Computed values

| formula | symmetry | case | theory | tensile surface stress τ averaged over in-plane directions [N/m] |
|---|---|---|---|---|
| RbBaMnO<sub>4</sub> | Pnma | (001) face, outermost layer Ba, subsurface 2 O | r2SCAN+U | 0.0 |
| La<sub>2</sub>Mo<sub>2</sub>O<sub>7</sub> | Pnnm | (010) face, outermost layer O, subsurface La, O and MoO | DFT (r2SCAN) | 1.0 |
| NdPdSn | Pnma | (001) face, outermost layer PdSn, subsurface Nd | DFT (r2SCAN) | 1.2 |
| Y<sub>5</sub>SbTe<sub>5</sub> | C2/m | (101) face, outermost layer Y<sub>5</sub>SbTe<sub>5</sub>, subsurface Y<sub>5</sub>SbTe<sub>5</sub> | r2SCAN+rVV10 | 1.1 |
| EuBi<sub>2</sub>O<sub>4</sub>Br | P4/mmm | (001) face, outermost layer a half-occupied layer of Br, subsurface Bi | DFT (r2SCAN) | 0.3 |
| EuBi2S4 | Pnma | (001) surface, ending in S over S and Eu | DFT (r2SCAN) | 0.5 |
| anti-Ruddlesden-Popper Na<sub>4</sub>OI<sub>2</sub> | - | (001) face, outermost layer I, subsurface Na | DFT (r2SCAN) | 0.3 |
| BaIrO<sub>3</sub> | C2/c | (001) face, outermost layer a half-occupied layer of Ir, subsurface O | DFT (r2SCAN) | -0.9 |
| Ti | Fmmm | (001) face, outermost layer Ti, subsurface Ti | DFT (r2SCAN) | -0.9 |
| RuSi | Immm | (110) face, outermost layer Si, subsurface 2 Ru | DFT (r2SCAN) | 1.2 |
| ZnMnSiO<sub>4</sub> | Cmcm | (001) face, outermost layer a half-occupied layer of Mn, subsurface O | r2SCAN+U | 1.1 |
| Cu2MnSiSe4 | Pmn21 | (010) surface, ending in 2 Se over 2 Cu | DFT (r2SCAN) | 0.3 |
| ZnSnP2 | P-4m2 | (100) surface, ending in half a plane of SnP over ZnP | DFT (r2SCAN) | 1.6 |
| InTe | Fm-3m | (100) face, outermost layer InTe, subsurface InTe | r2SCAN+rVV10 | 1.7 |
| CaPdTeO6 | P-31c | (10-10) surface, ending in Pd (out of PdTe) over half a plane of O, half a plane of O, Te (out of PdTe) and Ca2O4 | DFT (r2SCAN) | -0.5 |
| MgCrPd<sub>6</sub> | P4/mmm | (112) face, outermost layer MgCrPd<sub>6</sub>, subsurface MgCrPd<sub>6</sub> | DFT (r2SCAN) | 1.7 |